- unsupported 6-cation-layer Hf0.5Zr0.5O2 (101) slab cleaved from the tetragonal P42/nmc phase, indexed on a 3.6 × 3.6 × 5.2 Å cell, Hf and Zr in alternate planes, with 2 H2O taken up on each face, doped with 1 Si for Hf per 45 Å² cell, dopants in the second cation layer at the face with the higher vacuum level before doping: r2SCAN on r2SCAN+rVV10 geometries (remark: not checked against measurements; sensitive to the arrangement of H) doping-induced change in the vacuum-level step (face with the higher undoped vacuum level minus face with the lower) -0.02 eV
- M-phase (P21/c) HfO2 (-111) film with 6 layers of metal ions and vacuum on both sides, with 2 H2O taken up on each face, doped with 2 Y for Hf and 1 O vacancy per 44 Å² cell, dopants in the outermost cation layer: r2SCAN+rVV10 (remark: not checked against measurements; includes a lasting rearrangement of the host; sensitive to the arrangement of H) Δ(E_vac,near − E_vac,far) on doping (faces near to and far from the dopants) -0.42 eV
- isolated GaN(0001) slab of 7 cation planes built from the P6_3mc wurtzite phase, 2×2 cell, with 3 × (OH⁻ added on the positive face and H⁺ added on the negative face), doped with 1 In for Ga per 35 Å² cell, dopants in the middle layers: PBEsol on r2SCAN+rVV10 geometries (remark: not checked against measurements; sensitive to the arrangement of H; its sign can depend on which middle layer the dopants took) vacuum-level step change ΔΔE_vac (doped minus undoped, positive minus negative side of the polarisation) -0.10 eV
- free-standing (111) slab of polar orthorhombic (Pca21) HfO2 with 6 cation layers, polar axis c, with 1 × (OH⁻ added on the positive face and H⁺ added on the negative face), doped with 1 Si for Hf per 45 Å² cell, dopants in the middle layers: r2SCAN+rVV10 (remark: not checked against measurements; sensitive to the arrangement of H; its sign can depend on which middle layer the dopants took) vacuum-level step change ΔΔE_vac (doped minus undoped, positive minus negative side of the polarisation) 0.34 eV